According to r2SCAN, PbY2Si2S8 (space group Cc) has a heat of formation of -1.40 eV/atom.

According to r2SCAN+U+rVV10, triclinic RbAg2MnCl8 (space group P-1) has a heat of formation of -1.03 eV/atom.

According to r2SCAN, cubic ScPtAuIn (space group F-43m) has a heat of formation of -0.83 eV/atom.

At the r2SCAN level, trigonal BaTiTeO6 (space group P-31c) shows a heat of formation of -2.45 eV/atom.

At the r2SCAN level, cubic CuZnSb (space group F-43m) shows a heat of formation of -0.03 eV/atom.

According to r2SCAN, monoclinic Ba8RhAgAu2 (space group P2/m) has a heat of formation of -0.39 eV/atom.

At the r2SCAN level, Au8Zn2Si (space group Cm) shows a heat of formation of -0.07 eV/atom.

According to r2SCAN, monoclinic Pd8Zn2Bi (space group C2/m) has a heat of formation of -0.33 eV/atom.